DFT results

[TASK on r2SCAN geometries] GaN (P63mc) with Si on 6.25% of the N sites (2.7×10²¹ cm⁻³), periodic array of neutral dopants, at the undoped r2SCAN lattice, no spin-orbit coupling (remark: not checked against measurements; the valence band edge is ill-defined): computed mean energy of the lowest minority-spin impurity band in the gap (above the valence band edge) = 0.25 eV, computed bottom of the lowest minority-spin impurity band in the gap (above the valence band edge) = -0.40 eV, computed top of the lowest minority-spin impurity band in the gap (above the valence band edge) = 0.73 eV, occupancy of the lowest minority-spin impurity band in the band gap = 100 %, share on Si of the lowest minority-spin impurity band in the gap = 22 %, projection of the lowest minority-spin in-gap impurity band onto the atoms adjacent to Si = 34 %
[r2SCAN+rVV10] Cr(CO)6 on the bare molybdenum (110) surface, associative (non-dissociative) adsorption at 0.89 nm⁻²: minimum C-Mo distance between adsorbate C and surface Mo = 2.13 Å, minimum O-Mo distance between adsorbate O and surface Mo = 2.12 Å, largest Δr(C–O) upon adsorption = 0.204 Å, largest Δr(Cr–C) upon adsorption = 0.136 Å
[harmonic transition-state theory on rev-vdW-DF2] the reaction RuCl2(CO)3* + AlH2* → RuCl(CO)3* + AlH2Cl* on Ru(0001) (remark: this method missed its lab check on barriers; the barrier may be too low, as DFT didn't follow the whole path): lg(k_f/s⁻¹) at 200 °C, site-normalised, unit coverages = 10.0, lg(k_f/s⁻¹) at 300 °C, site-normalised, unit coverages = 10.4, lg(k_f/s⁻¹) at 400 °C, site-normalised, unit coverages = 10.7, log10 of the reverse rate coefficient in s⁻¹ per surface site at 300 °C, for unit coverages of the reacting species = 1.2
[PBE0-D3(BJ)//ωB97X-D3(BJ)] gas-phase dissociative electron attachment e⁻ + BH2Et → BHEt + H⁻ (remark: not checked against measurements): 0 K thermochemical limit for the reaction = 3.67 eV
[r2SCAN ΔSCF on r2SCAN+rVV10 geometries] uncovered (111) face of In2O3 in its bixbyite form, C atom (in C2H5S; bonded to 2 H, C and S) of reacted EtSH (split into C2H5S (on In) and H (on O)), 0.56 nm⁻² coverage (remark: its lab check passed, but had no case like this; other products may be lower): C 1s core ionization energy (relative to the vacuum level of the surface with no adsorbate, calibrated using one experimental peak) = 290.51 eV
[one-shot HSE06 on r2SCAN+rVV10 orbitals and geometries] a free-standing (101) film of 5 cation layers cut from tetragonal (P42/nmc) HfO2, indexed on a 3.6 × 3.6 × 5.2 Å cell, with 1 × (3 O replaced by 2 N) on each face per 45 Å² cell (remark: this method missed its lab check; it may have no barrier to the lower form; only metastable; the k-mesh can miss a band edge): bulk-referenced ionization potential (average of the two surfaces) = 7.88 eV
[ωB97M-V/C-PCM//B3LYP-D4] reaction of the SiO2 model cluster Si(OH)2F-OSiH3 with two molecules of HF in water that breaks the Si–O bond, 1 M pre-complexed etchant, +3 explicit H2O, associative route (remark: this method missed its lab check): Gibbs free energy barrier at 25 °C (largest rise from the reactants or any preceding minimum) = 56.5 kJ mol⁻¹, log10 of the pseudo-first-order Eyring rate constant per bond in s⁻¹ at 25 °C and 1 mol/L preassociated etchant = 2.9
[optB86b-vdW on r2SCAN geometries] cubic tantalum carbide (space group Fm-3m, no. 225), silicon diffusion via vacancies, on the C sublattice, in a pair with one C vacancy (remark: not checked against measurements; activation energies built on it missed their lab check): E_m (3D) = 3.30 eV, energy of the highest solute–vacancy exchange transition state above the lowest-energy solute–vacancy pair = 3.30 eV
[r2SCAN+rVV10] 5-fold site of α-AlF3(01-12), top Al atom (originally bonded to 5 F) carrying 2 HCOO (the surface has 2 F fewer), A = 1.92 nm² per surface cell (remark: a state may be metastable): Bader partial charge on the aluminum atom = 2.65 e, net Bader charge of all ligands = -1.69 e, Al atom outward displacement = 0.21 Å, bond length from the Al atom to its nearest bonded surface atom = 1.78 Å, number of remaining Al–surface bonds = 4
[r2SCAN-D4/SMD//B3LYP-D4 with no outer waters and a literature proton hydration energy] the aqueous equilibrium [MgF(H2O)5]⁺ ⇌ [MgF(OH)(H2O)4] + H⁺ (remark: the same calculation in ωB97M-V/SMD missed its lab check; the method's mean absolute error on like measurements is 4.0 log units): −log K_a at 25 °C = 15.0
[r2SCAN + T-matrix and Boltzmann transport] 4H-SiC (space group P63mc), Nb on C's site, 4H polytype, quasi-cubic (k) C site, charge +2, 1 unpaired electron, Nb relaxed off the site, no free-carrier scattering, averaged over directions (remark: this method missed its lab check on dopants that give free carriers; the defect's scattering is probably a little low; leaves out scattering by the defect's spin or reorientation): lattice thermal conductivity at room temperature for a defect concentration of 1 × 10¹⁷ cm⁻³ = 425 W m-1 K-1, k_L (300 K, defect conc. 1e18 cm⁻³) = 395 W m-1 K-1, phonon thermal conductivity at room temperature and a defect density of 1 × 10¹⁹ cm⁻³ = 285 W m-1 K-1, κ_latt(300 K) at a defect concentration of 1×10²⁰ cm⁻³ = 135 W m-1 K-1
[rev-vdW-DF2] hydroxyl-covered (0001) face of alpha-Al2O3 with 15.3 bridged OH groups/nm², band of the O-H stretch of weakly hydrogen-bonded OH bonded to two Al (one mode per cell) at the reacting site before the step O-HfCl3* + H2O → O-HfCl2(OH)* + HCl (earlier: HfCl4 binds at O-H and loses Cl as HCl), A_cell = 1.4 nm²: ⟨d⟩ of the stretching bonds = 0.975 Å